DFT results

Task: estimate the PBE0-D3(BJ)/SMD//B3LYP-D4 with 12 explicit outer waters result for the formation of [Mn(C3H4N2)(OH)(H2O)4]⁺ from [Mn(H2O)6]²⁺ and C3H3N2⁻ with release of H2O in aqueous solution (ligand, in any protonation state: imidazole) (remark: the same calculation in ωB97M-V/SMD missed its lab check; the method's mean absolute error on like measurements is 2.2 log units).
Answer: common logarithm of the equilibrium binding constant at 25 °C 10.1

Task: estimate the r²SCAN-D4/SMD//B3LYP-D4 with no outer waters result for the reaction [Zn(H2O)6]²⁺ + C4H5NO4²⁻ ⇌ [Zn(C4H5NO4)(H2O)3] + 3 H2O in aqueous solution (ligand, in any protonation state: L-aspartate) (remark: the same calculation in ωB97M-V/SMD missed its lab check; the method's mean absolute error on like measurements is 8.8 log units).
Answer: common logarithm of the equilibrium binding constant at 25 °C 18.9

Task: estimate the DLPNO-CCSD(T)/CBS//B3LYP-D4 plus ωB97M-V/SMD solvation with no outer waters result for [Hg(H2O)6]²⁺ + C2H3O2⁻ = [Hg(C2H3O2)(H2O)3]⁺ + 3 H2O (aqueous) (ligand, in any protonation state: acetate) (remark: the same calculation in ωB97M-V/SMD missed its lab check; the method's mean absolute error on like measurements is 9.5 log units).
Answer: common logarithm of the equilibrium binding constant at 25 °C 14.2

Task: estimate the PBE0-D3(BJ)/SMD//B3LYP-D4 with 12 explicit outer waters result for the aqueous equilibrium [Al(C2O4)(H2O)4]⁺ + C2O4²⁻ ⇌ [Al(C2O4)2(H2O)2]⁻ + 2 H2O (ligand, in any protonation state: oxalate) (remark: the same calculation in ωB97M-V/SMD missed its lab check; the method's mean absolute error on like measurements is 2.2 log units).
Answer: common logarithm of the equilibrium binding constant at 25 °C 4.6

Q: What does r²SCAN-D4/SMD//B3LYP-D4 with no outer waters give for the aqueous equilibrium [Pb(H2O)6]²⁺ + C6H4O2²⁻ ⇌ [Pb(C6H4O2)(H2O)2] + 4 H2O (ligand, in any protonation state: catecholate) (remark: the same calculation in ωB97M-V/SMD missed its lab check; the method's mean absolute error on like measurements is 8.8 log units)?
A: The common logarithm of the equilibrium binding constant at 25 °C is 29.6.

Q: What does DLPNO-CCSD(T)/CBS//B3LYP-D4 plus ωB97M-V/SMD solvation with no outer waters give for the substitution of H2O in [BiCl(H2O)7]²⁺ by Cl⁻ to give [BiCl2(H2O)6]⁺ in water (remark: the same calculation in ωB97M-V/SMD missed its lab check; the method's mean absolute error on like measurements is 9.5 log units)?
A: The common logarithm of the equilibrium binding constant at 25 °C is 10.9.

Task: estimate the DLPNO-CCSD(T)/CBS//B3LYP-D4 plus ωB97M-V/SMD solvation with no outer waters result for the aqueous complexation reaction [Ga(H2O)6]³⁺ + C3H3N2⁻ = [Ga(C3H4N2)(OH)(H2O)4]²⁺ + H2O (ligand, in any protonation state: imidazole) (remark: the same calculation in ωB97M-V/SMD missed its lab check; the method's mean absolute error on like measurements is 9.5 log units).
Answer: common logarithm of the equilibrium binding constant at 25 °C 27.6

Q: What does ωB97M-V/C-PCM//B3LYP-D4 with no outer waters give for the equilibrium [IrCl3(H2O)3](aq) + Cl⁻(aq) ⇌ [IrCl4(H2O)2]⁻(aq) + H2O (remark: the same calculation in ωB97M-V/SMD missed its lab check)?
A: The common logarithm of the equilibrium binding constant at 25 °C is 7.3.

Task: estimate the PBE0-D3(BJ)/SMD//B3LYP-D4 with 12 explicit outer waters result for the substitution of H2O in [InF(H2O)5]²⁺ by F⁻ to give [InF2(H2O)4]⁺ in water (remark: the same calculation in ωB97M-V/SMD missed its lab check; the method's mean absolute error on like measurements is 2.2 log units).
Answer: common logarithm of the equilibrium binding constant at 25 °C 4.1

Task: estimate the ωB97M-V/C-PCM//B3LYP-D4 with no outer waters result for the aqueous equilibrium [Cu(H2O)6]²⁺ + CH3S⁻ ⇌ [Cu(CH3S)(H2O)4]⁺ + 2 H2O (ligand, in any protonation state: methanethiolate) (remark: the same calculation in ωB97M-V/SMD missed its lab check).
Answer: common logarithm of the equilibrium binding constant at 25 °C 18.3

Task: estimate the PBE0-D3(BJ)/SMD//B3LYP-D4 with 12 explicit outer waters result for the ligand-exchange equilibrium [Ru(H2O)6]³⁺ + C3H5O3⁻ ⇄ [Ru(C3H5O3)(H2O)4]²⁺ + 2 H2O in aqueous medium (ligand, in any protonation state: L-lactate) (remark: the same calculation in ωB97M-V/SMD missed its lab check; the method's mean absolute error on like measurements is 2.2 log units; a structure keeps a stray imaginary mode).
Answer: common logarithm of the equilibrium binding constant at 25 °C 7.4

Q: What does r²SCAN-D4/SMD//B3LYP-D4 with 12 explicit outer waters give for the conversion of [Co(H2O)6]²⁺ to [Co(C2H8N2)(H2O)4]²⁺ in water with uptake of one C2H8N2 and loss of 2 H2O (ligand, in any protonation state: ethylenediamine) (remark: the same calculation in ωB97M-V/SMD missed its lab check; the method's mean absolute error on like measurements is 1.9 log units; a structure keeps a stray imaginary mode)?
A: The common logarithm of the equilibrium binding constant at 25 °C is 10.0.